First-principles data

| formula | symmetry | system | functional | result |
|---|---|---|---|---|
| orthorhombic CdP2 | - | substitutional Fe impurity at the Cd site (Fe_Cd), doped with 25% iron | DFT-HSE06 | lattice constant a 9.819 Å; lattice constant b 5.369 Å; lattice constant c 5.152 Å; mean distance from the doped site to its 4 nearest neighbours 2.454 Å; change in volume per atom -3.538 % |
| alpha-Si3N4 | - | substitutional Zn impurity at the Si site (Zn_Si) (site 1 of 2), 1 out of 12 | DFT-r2SCAN | lattice constant a 7.827 Å; lattice constant c 5.662 Å; mean distance from the doped site to its 4 nearest neighbours 1.922 Å; change in volume per atom 2.625 % |
| MgTi4O8 | F-43m | - | DFT-r2SCAN | lattice constant a 8.420 Å; density 3.825 g/cm³; mean distance to the nearest neighbour 1.968 Å; shortest distance between two atoms 1.955 Å |
| AgCu2SbTe4 | I-42m | substitutional Bi impurity at the Te site (Bi_Te), 1 out of 20 | DFT-r2SCAN | lattice constant a 6.220 Å; lattice constant c 12.25 Å; mean distance from the doped site to its 4 nearest neighbours 2.755 Å; change in volume per atom 0.239 % |